Simulation summary

crystal; symmetry; system; functional; remark; electron affinity (EA) [eV]
ordered InGaS2.5Se0.5; C2; (1 0 0) surface, 9.3 Å thick film; PBEsol; doubtful: the cells may differ in a second way, such as a distortion that only some of them made, so their differences needn't come from the stated change; 4.60
In2GaP2Sb; I-4m2; (1 0 0) surface, 4.2 Å thick film; r2SCAN+rVV10; -; 3.95